DFT-r2SCAN run on rhombohedral RbWCl6(11-20) slab (R-3m, no. 166), 9.5 Å film finished: calculated VBM–CBM gap = 0.00 eV
PBEsol+D3(BJ) run on Ag2Se (Pnma), (010) surface, 9.6 Å film finished: calculated VBM–CBM gap = 0.85 eV; vs measured: bulk Ag2Se (P212121): band gap 0.07 eV (approximate)